Compound, Case, Functional, Remark, Pseudocubic short-axis length [Å], "Pseudocubic lattice parameter bpc, with apc ≤ bpc ≤ cpc [Å]", Longest pseudocubic axis [Å]
"Si,Ce co-doped antipolar orthorhombic Pbca ZrO2 with 6.25% Si and 6.25% Ce on the cation sites", "0 GPa, Zr28Si2Ce2O64 quasirandom supercell, single configuration", DFT-LDA, not checked against measurements, 5.004, 5.054, 5.205
Hf0.5Zr0.5O2 in the antipolar Pbca structure with a cation-site Sn doping level of 6.25%, "epitaxially strained to the (111) plane of the polar phase at 0% biaxial strain, in its own lowest-energy orientation, single Hf15Zr15Sn2O64 SQS", DFT-LDA, not checked against measurements, 4.978, 5.018, 5.196
monoclinic P21/c HfO2 co-doped with Sr (3.12%) and W (3.12%) on the cation sublattice, "0 GPa, Hf30SrWO64 quasirandom supercell, single configuration", DFT (PBEsol), not checked against measurements, 5.111, 5.189, 5.272
"P42/nmc tetragonal Hf0.5Zr0.5O2:(Gd,F), Gd on 12.5% of cation sites, F on 6.25% of anion sites", "0 GPa, Hf14Zr14Gd4O60F4 quasirandom supercell, single configuration", HSE06 hybrid DFT, "not checked against measurements; the tetragonal cell is distorted, and is tetragonal only on average", 5.124, 5.136, 5.223
"monoclinic P21/c phase of HfO2 with 1.56% of the O atoms removed for charge compensation and 6.25% of the cations replaced by Y, layer by layer, in adjacent cation planes normal to the b axis of the ferroelectric phase", "Hf30Y2O63 supercell, cell shape and volume relaxed to zero stress", HSE06 hybrid DFT, not checked against measurements, 5.148, 5.189, 5.316
tetragonal (P42/nmc) Hf0.5Zr0.5O2 with Y on 6.25% of the cation sites and H on 3.12% of the anion sites, "stress-free, one quasi-random Hf15Zr15Y2O62H2 cell", HSE06 hybrid DFT, not checked against measurements, 5.078, 5.087, 5.190